First-principles data

When a Co(Rh) center (site 1 of 2) in NiRh4Ca2B4 in Fmmm (substituted fraction x = 1/12) is calculated with PET-OMat-S (machine-learned potential), the substitution energy is 0.75 eV.

When HfMgAs2 (11-20) in R-3m (7.6 Å thick) is calculated with hybrid DFT (HSE06), the calculated band gap is 0.80 eV.

When an Au(Mg) center in Al2MgGeO6 in C2/c (substituted fraction x = 1/4) is calculated with rev-vdW-DF2, the net spin moment of the cell is 1 μB and the largest spin moment on one atom is 0.488 μB.

When Y substituting for Sc in Sc2Mn2O7 in Fd-3m (1 in 8) is calculated with DFT (r2SCAN), the lattice constant a is 9.618 Å, the mean distance from the doped site to its 8 nearest neighbours is 2.334 Å and the change in volume per atom is 1.304 %.

We ran PET-OMat-S (machine-learned potential) on NiPtCo3Fe5 in P4mm and found that its elastic constant C44 is 111.8 GPa, its Poisson's ratio (Hill average) is 0.328, its longitudinal speed of sound in a polycrystal is 5.221 km/s, its transverse speed of sound in a polycrystal is 2.642 km/s and its elastic Debye temperature is 385.4 K.

When VHfF6 in Fm-3m is calculated with QSGW, the calculated gap between filled and empty levels is 7.034 eV.

When InCuAu2 in I4/mmm is calculated with PET-OMAD-S (machine-learned potential), the lowest optical phonon at the zone centre (negative if imaginary) is 53.98 cm⁻¹.

We ran rVV10 on a neutral v(Se) center (site 2 of 4) in Pt2SnS2Se4 in P3m1 (36-atom simulation cell, with respect to the elemental phases) and found that its formation energy is 1.94 eV.

We ran hybrid DFT (HSE06) on a N(O) center in LaNa2O6I in R-3 (substituted fraction x = 1/18) and found that its calculated widest gap near the Fermi level is 2.497 eV, its calculated gap between filled and empty levels is 2.497 eV, its net spin moment of the cell is 1 μB and its largest spin moment on one atom is 0.701 μB.

When a two-dimensional (2D) nanosheet of RhInBr6 in C2 (1-layer-thick film) is calculated with HSE06+D3, the calculated band gap is 3.38 eV.

When Ir2PtAl3 in P4/mmm is calculated with DFT (r2SCAN), the volume is 13.8 Å³ per atom.

When a neutral v(Mn) center in MnCrWNb in F-43m (32-atom simulation cell, with respect to the elemental phases) is calculated with DFT (r2SCAN), the formation energy is 2.15 eV.

We ran DFT (PBEsol) on AgIrZrSc (110) in F-43m (9.3 Å thick) and found that its surface energy is 1.44 J/m².

We ran DFT (r2SCAN) on Ag2ZrHf in P4mm and found that its density of states within about 0.4 eV of the Fermi level is 0.501 states/eV per atom.

When a neutral v(Br) center in TlGeSbBr6 in P312 (supercell of 27 atoms) is calculated with hybrid DFT (HSE06) (remark: doubtful), the calculated widest gap near the Fermi level is 1.338 eV.

When Al2GaCu8 in P-1 is calculated with DFT (r2SCAN), the formation energy is -0.15 eV per atom.

When a Sn(Nb) center in high-temperature tetragonal NbPO5 (substituted fraction x = 1/4) is calculated with DFT (PBEsol), the calculated widest gap near the Fermi level is 3.105 eV and the calculated gap between filled and empty levels is 0.000 eV.

When a N(As) center (6-fold site) in WAs2 in C2/m (substituted fraction x = 1/24) is calculated with hybrid DFT (HSE06), the density of states within about 0.4 eV of the Fermi level is 0.292 states/eV per atom.

We ran DFT (PBEsol) on Ge2SeTe (010) in Cm (10.1 Å thick) and found that its electron affinity is 4.24 eV.

When PdVNb6 (100) in I4/mmm (4.6 Å thick) is calculated with SG4, the work function is 4.23 eV.

When SnCoY in Pnma is calculated with optPBE-vdW, the density of states within about 0.4 eV of the Fermi level is 0.784 states/eV per atom.

We ran BEEF-vdW on Sb5Se5S2 (100) in C2/m (13.1 Å thick) and found that its density of states within about 0.2 eV of the Fermi level is 0.208 states/eV per atom.

We ran hybrid DFT (HSE06) on Na2CsH2F (010) in Immm (9.2 Å thick) and found that its calculated smallest direct gap is 3.927 eV.

We ran v2-sregTM on a two-dimensional (2D) nanosheet of Ni5SiSe2 in I4/mmm (3-layer stack) and found that its density of states within about 0.2 eV of the Fermi level is 0.560 states/eV per atom.

When the (110) surface of Pd4In3Al in P4/mmm (4.4 Å film) is calculated with SevenNet-0 (machine-learned potential), the surface energy is 0.81 J/m².

When Cd2Rb2OSe2 (010) in C2/m (4.3 Å thick) is calculated with hybrid DFT (HSE06), the calculated smallest direct gap is 2.220 eV.

We ran MS1 on a neutral Zr vacancy (next to 4 C and 2 N) in HfZr3CN3 in P4mm (32-atom cell, from the pure elements) (remark: doubtful: it includes the strain energy of another functional's geometry) and found that its formation energy is 5.32 eV.

When a neutral v(Pd) center in Al5PdY in P4/mmm (supercell of 28 atoms) is calculated with SCAN, the density of states within about 0.4 eV of the Fermi level is 0.310 states/eV per atom.

When InAu2Hf2 in P42/mnm is calculated with HISS, the calculated band gap is 0.00 eV.

We ran hybrid DFT (HSE06) on In3P2As (010) in Cc (12.6 Å thick) and found that its ionization energy is 5.48 eV.

We ran hybrid DFT (HSE06) on a neutral Ba vacancy in BaPt2Al2 in P4/nmm (30-atom cell, from the pure elements) (remark: doubtful: it includes the strain energy of another functional's geometry) and found that its formation energy is 2.98 eV.

When Pd4Nb5As4 (110) in I4/m (14.8 Å thick) is calculated with vdW-DF2 (remark: doubtful: it includes the strain energy of another functional's geometry), the surface energy is 0.99 J/m².